Simulation summary

crystal & symmetry & case & method & remark & result \\
\hline
gas-phase dissociation Nb(NtBu)(NEt2)3⁺ → Nb(NtBu)(NEt2)2⁺ (rearranged) + NEt2 & - & - & ωB97M-V//ωB97X-D3(BJ) & not checked against measurements & energy of dissociation at 0 K 2.42 eV \\
zinc-blende GaAs & F-43m & interstitial H next to interstitial H, in its lowest form at each charge & DFT-HSE06 & - & change in defect formation energy at -1.5% volumetric strain under hydrostatic deformation, charge state 0 40 meV; change in defect formation energy at +1.5% volumetric strain under hydrostatic deformation, charge state 0 -38 meV; ΔE$_{f}$ at -2% biaxial strain in the (001) plane, lowest-energy defect orientation, q = 0 62 meV; ΔE$_{f}$ at +2% biaxial strain in the (001) plane, lowest-energy defect orientation, q = 0 -66 meV; strain-induced shift in formation energy for the lowest-energy defect orientation, uniaxial stress along [110], -1% strain, q = 0 13 meV; strain-induced shift in formation energy for the lowest-energy defect orientation, uniaxial stress along [110], +1% strain, q = 0 -18 meV \\
pristine rutile TiO$_{2}$(110) & - & O atom (in ClMoO2; bonded to Mo) of the adsorbed product of the step MoO2Cl2 → MoO2Cl* + Cl*, surface coverage 0.87 nm⁻² & r2SCAN on r2SCAN+rVV10 geometries & the product may have lower forms & Bader charge on O in the ground state -0.72 e; atoms-in-molecules (AIM) charge on O with the core vacancy present and its charge counted -0.47 e; core-hole-induced increase in the adsorbate's Bader electron count (overestimates CT) 0.48 \\
otherwise Cl-passivated Si(001)-(2 × 1) surface & - & reaction Al(CH3)3(g) → Al(CH3)2* + CH3* (dissociative adsorption) at the two atoms of one dimer (bare Si and bare Si), calculated in a cell of 2.36 square nanometers & r2SCAN+rVV10 & its k-points omit Γ, so the gap may be too wide & E$_{HOMO}$ (slab, vs. vacuum, before reaction) -6.06 eV; vacuum-referenced LUMO level of the slab prior to the reaction -4.90 eV \\
a Si dangling bond (backed by one Ge, one O and one Si) near the interface of HfO2/SiO2 on Si0.75Ge0.25(001) strained to Si & - & 0.6 Å into the Si0.75Ge0.25 from interface 1, the upper (001) face of Si0.75Ge0.25 against SiO2, total charge 0, reaction: Si-H + HCl → Si-Cl + H2 & HISS & one path at one site in one model; not checked against measurements & forward energy barrier 2.71 eV; activation energy for the reverse reaction, E$_{a}$,r 2.17 eV; ΔE = E$_{final}$ − E$_{initial}$ 0.54 eV \\
the reaction Al(N(CH3)2)2Br* → Al(N(CH3)2)2* + Br* on Al-terminated Al3Ta(110) & - & - & harmonic transition-state theory on r2SCAN+rVV10//rev-vdW-DF2 & the same calculation in rev-vdW-DF2 missed its lab check on barriers & log10 of the rate constant of the forward reaction in s⁻¹ at 200 °C 6.6; log10 of the rate constant of the forward reaction in s⁻¹ at 300 °C 7.7; log10 of the rate constant of the forward reaction in s⁻¹ at 400 °C 8.5; common logarithm of the rate constant of the back reaction in s⁻¹ per site, at 300 °C and unit coverages 12.2; log₁₀ of the surface reaction probability per collision from the gas phase at 300 °C 0.0 \\
O vacancy near the interface of HfO$_{2}$/SiO$_{2}$ on the (001) surface of Si & - & 0.3 Å into the Si from interface 1, the upper (001) face of Si against SiO2, total charge 0, reaction: Si-Si + HF → Si-F + H-Si & DFT-r2SCAN & one path at one site in one model; not checked against measurements & forward energy barrier 1.17 eV; activation energy for the reverse reaction, E$_{a}$,r 1.67 eV; ΔE = E$_{final}$ − E$_{initial}$ -0.50 eV \\
yttrium- and germanium-doped Pca2_1 Hf$_{0.5}$Zr$_{0.5}$O$_{2}$ with the two dopants on 6.25% and 3.12% of the cation sites respectively and 1.56% of the O sites vacant for charge compensation & - & zero stress, single Zr$_{15}$Hf$_{14}$Y$_{2}$GeO$_{63}$ SQS cell, homogeneous polarization switching with polar and spacer layers interchanged & DFT-r2SCAN & not checked against measurements & ferroelectric switching energy barrier 38.0 meV per formula unit; energy difference between the reversed and initial states at fixed dopant positions 22.0 meV per formula unit; P$_{sp}$ (half the switching charge along c) 44.2 μC cm⁻² \\
amorphous SiO2 with 4.1 OH per nm² & - & surface O atom (bonded to H and Si, and to Si of the adsorbate; 0.5 Å below the adsorbate-free surface's top heavy atom) beside intact adsorbed SiH2, coverage 0.69 per nm² & r2SCAN+rVV10 & one small patch, and a learned potential made the glass; the surface is metastable, as it has a lower form; at best metastable, as a reacted form is lower & bonded O–H distance 0.96 Å; bonded O–Si distance 1.68 Å; O(surface)-Si(adsorbate) bond distance 1.99 Å \\
sinoite (disilicon dinitride oxide) & - & Sc$_{Si}$ & DFT-HSE06 & - & minimum Sc–O interatomic distance in charge state +1 1.85 Å; off-centre displacement of the Sc atom at charge +1 0.39 Å; minimum Sc–O interatomic distance in charge state 0 1.87 Å; off-centre displacement of the Sc atom at charge 0 0.42 Å; minimum Sc–O interatomic distance in charge state -1 1.89 Å; off-centre displacement of the Sc atom at charge -1 0.22 Å \\
gas-phase dissociative ionization e⁻ + Rh(thd)(CO)2 → Rh(thd)(CO)⁺ + CO + 2 e⁻ & - & thd: 2,2,6,6-tetramethyl-3,5-heptanedionato & ωB97M-V//ωB97X-D3(BJ) & not checked against measurements & thermodynamic threshold energy at 0 K 9.35 eV \\
the reaction TaH2* + H* → TaH* + H2* on Si-terminated TaSi2(10-12) & - & - & rev-vdW-DF2 & this method puts whole depositions too far uphill; the surface itself rearranges & reaction energy for separately adsorbed reactants and products 0.88 eV \\
cubic Cu (copper) & Fm$\bar{3}$m, no. 225 & (111) cleavage with Mg replacing Cu atoms at the fracture plane, Γ_Mg = 4.52 nm⁻² (1 per 4 primitive 2D cells), cell charge q = 0, cleaved between atomic planes spaced by 2.06 Å & r2SCAN+rVV10 on r2SCAN geometries & not checked against measurements & Griffith work of fracture after relaxation (both fracture surfaces together) 3.18 J m-2 \\
the fcc Cu(111) / about 10 Å of melt-quenched Ta / fcc Cu(111) junction & - & the lowest in energy of 3 small samples, listed from the bottom up, close-packed rows parallel, the two leads aligned & PBEsol + Landauer transport & the same calculation in r2SCAN missed its lab check on sharp joins of pure metals; a learned potential made the glass; the film is partly ordered & specific resistance (resistance × area) 2.09 fΩ m²; 1 − T̄ (T̄ = mean electron transmission probability) 70.0 %; Landauer conductance per unit area 0.3342 ×10¹⁵ S/m² \\
gas-phase dissociative ionization e⁻ + SiH2(nPr) → SiH(nPr) + H⁺ + 2 e⁻ & - & - & r2SCAN-D4//ωB97X-D3(BJ) & not checked against measurements & thermodynamic threshold energy at 0 K 16.72 eV \\
cubic YB$_{12}$ (yttrium dodecaboride) & Fm$\bar{3}$m, no. 225 & r2SCAN-optimized geometry & DFT-r2SCAN & - & specific Sharvin conductance, (001) plane 0.358 ×10¹⁵ S/m²; specific Sharvin conductance, (110) plane 0.408 ×10¹⁵ S/m²; specific Sharvin conductance, (111) plane 0.417 ×10¹⁵ S/m² \\
gas-phase reaction AlHMe2 + NH3 → AlMe2(NH2) + H2 & - & - & ωB97M-V//PBE0-D3(BJ) & not checked against measurements & ΔH_298K for the reaction -88.0 kJ/mol; ΔG (298 K, 1 bar) -78 kJ/mol; ΔG (500 K, 1 bar) -72 kJ/mol; ΔG (700 K, 1 bar) -68 kJ/mol \\
diamond-cubic germanium & - & Be$_{Ge}$, -2 charge state, 1 × 10²⁰ defects per cm³, excluding phonon scattering by free carriers & r2SCAN + T-matrix and Boltzmann transport & this method missed its lab check on dopants that give free carriers & reduction in lattice thermal conductivity at room temperature 22 %; additional thermal resistivity at room temperature 4.7 m K/kW \\
pristine W(110) compared to a-SiO$_{2}$ with a surface OH density of 4.1 per nm² & - & initial uptake of tetraisopropoxohafnium after the inhibitor (dimethylamino)trimethylsilane (100 Pa; a full layer wherever it stays), P$_{prec}$ = 10 Pa & transition-state theory on r2SCAN+rVV10 (no better than guessing on published processes) & this method missed its lab check on sticking probabilities; first steps on ideal surfaces, not a film's selectivity; one patch of a glass that a learned potential made; the slab has a lower form; this approach missed its lab check on selectivity; uptake on SiO2 may be too high; uptake on W(110) may be too high & log10 of the relative uptake rate on W(110) versus SiO$_{2}$ at 150 °C 0.5; log10 of the relative uptake rate on W(110) versus SiO$_{2}$ at 250 °C 0.4 \\
SiC & P63mc & stacking fault (4,2) on (0001), 4H polytype, Zhdanov numbers counted towards the Si face & LDA on r2SCAN geometries & - & electron potential-energy step across the fault, towards the cation face -0.125 eV \\
CH$_{3}$NH* → CH$_{3}$N* + H* on Ni(111) & - & - & rev-vdW-DF2 & not checked against measurements & reaction energy for separately adsorbed reactants and products -0.59 eV \\
the gas-phase dissociative ionization e⁻ + W(CO)3(PH3) → W(CO)2(PH3)⁺ + CO + 2 e⁻ & - & - & B2GP-PLYP-D3(BJ)//ωB97X-D3(BJ) & not checked against measurements; a ground state's spin is unsure & thermodynamic threshold energy at 0 K 9.69 eV \\
Ru(0001) precovered with one monolayer of H in threefold fcc hollows & - & butanethiol adsorbed, cell footprint 1.01 nm² & transition-state theory on r2SCAN+rVV10 & not checked against measurements & Arrhenius E$_{a}$ for molecular desorption at 250 °C 0.55 eV; log₁₀ of the Arrhenius prefactor for desorption of the intact molecule, in s⁻¹, at 250 °C 16.9; log10(k$_{des}$/s⁻¹) for molecular desorption at 150 °C 10.3; log10(k$_{des}$/s⁻¹) for molecular desorption at 250 °C 11.6; log10(k$_{des}$/s⁻¹) for molecular desorption at 350 °C 12.4; log10(k$_{des}$/s⁻¹) for molecular desorption at 450 °C 13.0 \\
antifluorite Rh$_{2}$As & - & - & r2SCAN + SOC & not checked against measurements & resistivity–mean free path product, constant-λ approximation 10.4 ×10⁻¹⁶ Ω m² \\